TaRu$_2$Sb (P4/mmm) | MS2 | formation energy per atom: -0.12 eV atom⁻¹
KAsF$_4$ (C2) | r2SCAN | lowest zone-center optical phonon frequency (negative if imaginary): 90.59 cm^-1 | direction-averaged optical dielectric constant: 2.141 | isotropically averaged refractive index n(λ → ∞): 1.463